Cs6MgP2Te in No. 166; GGA-PBE; calculated band gap 0.74 eV
RhGe3AsP2 in No. 8; HSE06 hybrid DFT; calculated band gap 1.08 eV
MnOs in No. 194; GGA-PBE; calculated band gap 0.00 eV
Sr3Ga2As4 in C2/c; HSE06 hybrid DFT; calculated band gap 1.35 eV
RbSnAsSe3 in No. 8; HSE06 hybrid DFT; calculated band gap 1.70 eV
PbSiO3 in No. 19; DD-r2SCANH with spin-orbit coupling; calculated band gap 5.56 eV
AlSbOF4 in No. 9; HSE06 hybrid DFT; calculated band gap 4.59 eV
NiNb2O6 in P42/mnm; r2SCAN+U; calculated band gap 2.56 eV; vs measured: NiNb2O6 (columbite-type orthorhombic, Pbcn): band gap 2.2 eV
Mg2ZnN2 in No. 166; HSE06 hybrid DFT; calculated band gap 2.45 eV
LaCr2Si2C in No. 123, spin-restricted; r2SCAN meta-GGA; calculated band gap 0.00 eV
Bi4I in No. 12; HSE06 hybrid DFT; calculated band gap 0.00 eV
Na2Tl4(CO3)3 in No. 8; r2SCAN meta-GGA; calculated band gap 3.63 eV